First-principles data

monoclinic Rb2YPuO4 in P2/m | r²SCAN | electron density-of-states effective mass: 0.84 m_0 | conduction band effective density of states Nc at room temperature: 1.9e+19 cm⁻³ | energy of the next same-spin conduction band above the lowest conduction band: 0.07 eV | mh*: 33 m_0 | hole density-of-states effective mass: 14 m_0 | effective DOS Nv (T = 300 K): 1.3e+21 cm⁻³
rhombohedral TbHI2 in R3m | r²SCAN+rVV10 | electron density-of-states effective mass: 3.7 m_0 | conduction band effective density of states Nc at room temperature: 1.8e+20 cm⁻³ | energy separation between the two lowest conduction bands: 0.56 eV | mh*: 1.1 m_0 | hole density-of-states effective mass: 1.8 m_0 | effective DOS Nv (T = 300 K): 5.8e+19 cm⁻³
orthorhombic Li3NbO4 in Pmn21 | r²SCAN | electron density-of-states effective mass: 7.9 m_0 | conduction band effective density of states Nc at room temperature: 5.6e+20 cm⁻³ | energy separation between the two lowest conduction bands: 0.00 eV | mh*: 6.4 m_0 | hole density-of-states effective mass: 13 m_0 | effective DOS Nv (T = 300 K): 1.2e+21 cm⁻³
Tl2Pd3(P2O7)2 in Imma | r²SCAN | electron density-of-states effective mass: 2.6 m_0 | conduction band effective density of states Nc at room temperature: 1.1e+20 cm⁻³ | energy separation between the two lowest conduction bands: 0.09 eV | mh*: 7.3 m_0 | hole density-of-states effective mass: 6.3 m_0 | effective DOS Nv (T = 300 K): 4e+20 cm⁻³